{"formula": "YZrFe2Ge2C", "sg": "Cm", "xc": "r2SCAN meta-GGA", "average net Bader charge per Y atom [e]": 1.68, "average net Bader charge per Zr atom [e]": 1.69, "average net Bader charge per Fe atom [e]": 0.25, "average net Bader charge per Ge atom [e]": -1.08, "average net Bader charge per C atom [e]": -1.72}
{"formula": "TaClF8", "sg": "Pcca", "xc": "r2SCAN+rVV10", "average net Bader charge per Ta atom [e]": 3.28, "average net Bader charge per Cl atom [e]": 1.49, "average net Bader charge per F atom [e]": -0.60}
{"formula": "monoclinic Tl3Y2PuTe6", "sg": "C2/m, no. 12", "xc": "r2SCAN+rVV10", "average net Bader charge per Tl atom [e]": 0.50, "average net Bader charge per Y atom [e]": 1.85, "average net Bader charge per Pu atom [e]": 1.58, "average net Bader charge per Te atom [e]": -1.13}
{"formula": "rhombohedral LaScZn17", "sg": "R3m, no. 160", "xc": "r2SCAN meta-GGA", "average net Bader charge per La atom [e]": 1.36, "average net Bader charge per Sc atom [e]": 1.53, "average net Bader charge per Zn atom [e]": -0.17}
{"formula": "monoclinic MgPd2In6", "sg": "C2/m, no. 12", "xc": "r2SCAN meta-GGA", "average net Bader charge per Mg atom [e]": 1.58, "average net Bader charge per Pd atom [e]": -1.17, "average net Bader charge per In atom [e]": 0.13}
{"formula": "monoclinic CsCuZrBr6", "sg": "C2, no. 5", "xc": "r2SCAN+rVV10", "average net Bader charge per Cs atom [e]": 0.88, "average net Bader charge per Cu atom [e]": 0.56, "average net Bader charge per Zr atom [e]": 2.24, "average net Bader charge per Br atom [e]": -0.61}
{"formula": "ThPaSbN2", "sg": "I4mm", "xc": "r2SCAN meta-GGA", "average net Bader charge per Th atom [e]": 2.27, "average net Bader charge per Pa atom [e]": 2.34, "average net Bader charge per Sb atom [e]": -1.37, "average net Bader charge per N atom [e]": -1.62}
{"formula": "orthorhombic ZrAgInSn", "sg": "Pmmm, no. 47", "xc": "r2SCAN meta-GGA", "average net Bader charge per Zr atom [e]": 1.27, "average net Bader charge per Ag atom [e]": -0.55, "average net Bader charge per In atom [e]": -0.19, "average net Bader charge per Sn atom [e]": -0.54}
{"formula": "RbEu4F10", "sg": "I4/mmm", "xc": "r2SCAN meta-GGA", "average net Bader charge per Rb atom [e]": 0.90, "average net Bader charge per Eu atom [e]": 1.87, "average net Bader charge per F atom [e]": -0.84}
{"formula": "orthorhombic YSc2Cu", "sg": "Cmcm, no. 63", "xc": "r2SCAN meta-GGA", "average net Bader charge per Y atom [e]": 1.20, "average net Bader charge per Sc atom [e]": 0.84, "average net Bader charge per Cu atom [e]": -2.87}
{"formula": "hexagonal Zr3Pd2PtIn3", "sg": "P-62m, no. 189", "xc": "r2SCAN meta-GGA", "average net Bader charge per Zr atom [e]": 1.62, "average net Bader charge per Pd atom [e]": -1.60, "average net Bader charge per Pt atom [e]": -1.64, "average net Bader charge per In atom [e]": -0.01}
{"formula": "monoclinic Ba2Pd6CuGe", "sg": "C2/m, no. 12", "xc": "r2SCAN meta-GGA", "average net Bader charge per Ba atom [e]": 1.31, "average net Bader charge per Pd atom [e]": -0.47, "average net Bader charge per Cu atom [e]": -0.05, "average net Bader charge per Ge atom [e]": 0.28}